DFT results

Compound & Space group & System & Functional & Remark & Surface energy σ [J/m2] \\
\hline
BaZnIn & C2/m & (20-1) surface & r²SCAN & - & 0.40 \\
Pd$_{9}$Si$_{2}$(001) surface & #62 & - & r²SCAN & - & 1.50 \\
KPrSe$_{2}$(10$\bar{1}$7) surface & #166 & - & r2SCAN+rVV10 & - & 0.53 \\
CuIr$_{2}$O$_{6}$(12$\bar{3}$1) surface & #150 & - & r²SCAN & - & 1.58 \\
lammerite (Cu$_{3}$(AsO$_{4}$)$_{2}$) & #14 & (001) slab & r²SCAN & may be polar & 0.86 \\
Ho$_{2}$InSe(210) surface & #129 & - & r²SCAN & perhaps lowered by a distortion & 0.74 \\
ScIrGe(112) surface & #62 & - & r2SCAN+rVV10 & - & 1.96 \\
CrGa4 & Im-3m & (111) surface, no spin & r²SCAN & - & 1.66 \\
Sc$_{2}$NiIn$_{2}$Sn$_{4}$(151) surface & #65 & no spin & r2SCAN+rVV10 & - & 1.10 \\
K$_{2}$Pb$_{2}$O$_{3}$(100) surface & #199 & - & r2SCAN+rVV10 & - & 0.60 \\
SrBe$_{3}$O$_{4}$(10$\bar{1}$0) surface & #190 & - & r²SCAN & - & 1.29 \\
ZrTi$_{2}$Ga$_{5}$(310) surface & #127 & - & r2SCAN+rVV10 & - & 1.87 \\
Cu$_{2}$CdSnTe$_{3}$Se(001) surface & #8 & - & r²SCAN & - & 0.27 \\
Hf$_{3}$SnN(131) surface & #63 & - & r²SCAN & - & 1.66 \\
ThSc$_{2}$Fe$_{9}$(11$\bar{2}$3) surface & #166 & - & r²SCAN & - & 2.10 \\
ThIr$_{3}$(211) surface & #221 & - & r²SCAN & - & 1.76 \\